First-principles data

- Ga3Al5As6Sb2 (Cm), Sn substituting for Sb (next to 3 Al and 1 Ga), 1 in 6: HSE06 calculated gap between the highest occupied and lowest unoccupied levels 0.000 eV
- Sc3InN4 (Cmmm): CAM-B3LYP calculated maximum bandgap in the neighbourhood of the Fermi energy 4.628 eV, calculated gap between the highest occupied and lowest unoccupied levels 4.628 eV
- Al5As3BN3 (P3m1), Se replacing As (site 3 of 3), 1 in 12: HSE06 D(E) averaged from about 0.4 eV below to about 0.4 eV above EF 0.080 states/eV per atom
- GaNO2Zn2 (Cmc2_1), Pb replacing Ga, 1 in 6: r²SCAN largest atomic spin magnetic moment 0.192 Bohr magnetons
- BaCaSe4Sr2 (P2/m), neutral Ca-on-Sr antisite (site 1 of 2), 32-atom cell: r²SCAN average outward displacement of the defect's nearest neighbors -0.071 Å, maximum host-atom displacement 0.077 Å
- BaScAuTe3 (P21/m), (110) surface, 11.5 Å film: rev-vdW-DF2 ionization potential (IP) 4.4 eV
- BaIn3Pt (I4mm), (100) surface plane, 9.5 Å film: r²SCAN average nearest-neighbor distance 2.855 Å, separation of the film's two opposite outermost atomic planes 7.604 Å, min. internuclear distance 2.680 Å
- Au4Pd3Ti2 (C2/m): HSE06 D(E) averaged from about 0.4 eV below to about 0.4 eV above EF 0.328 states/eV per atom
- Rb2CdSbH (P21/m), (010) surface, 4.7 Å film: r²SCAN calculated E_gap 1.4 eV
- HfIrAl2 (Cmcm): r²SCAN D(E) averaged from about 0.2 eV below to about 0.2 eV above EF 0.404 states/eV per atom
- orthorhombic BeN2Si, Bi replacing Si, 1 in 16: PBEsol (remark: doubtful: the cell isn't fully relaxed) total spin moment ms of the cell 1 Bohr magnetons, largest atomic spin magnetic moment 0.172 Bohr magnetons
- LaYAgAl (P4mm), In substituting for Al, 1 in 8: HSE06 D(E) averaged from about 0.4 eV below to about 0.4 eV above EF 0.557 states/eV per atom
- LiMnO5P (P-1), neutral missing O atom (site 4 of 5), 32-atom cell: GW (G0W0@r2SCAN) calculated maximum bandgap in the neighbourhood of the Fermi energy 2.745 eV, calculated gap between the highest occupied and lowest unoccupied levels 2.745 eV
- Rh7V3 (C2/m), (100) surface plane, 13.3 Å film: PBEsol E_vac − EF 4.3 eV
- La3Si2C2 (I4/mmm), (100) surface, 5.7 Å film: vdW-DF3-opt1 E_vac − EF 3.5 eV
- CuIr4Ni5Pt4 (P-1): PBEsol magnetic moment 0.0 Bohr magnetons per atom